Calculated properties

formula	symmetry	functional	E$_{form}$ [eV/atom]
Ca$_2$RhPdP$_2$	Pmc2$_1$	DFT (r2SCAN)	-1.1